DFT results

| crystal | space group | functional | energy width of the hyperbolic regime [eV] | C* value in CIELAB colour space | lightness index L* | redness (a*) | b* | smallest eigenvalue of the plasma frequency tensor [eV] |
|---|---|---|---|---|---|---|---|---|
| TlZr₃N | Pm-3m | DFT (r2SCAN) | 0.00 | 7 | 79 | -3 | -6 | 2.43 |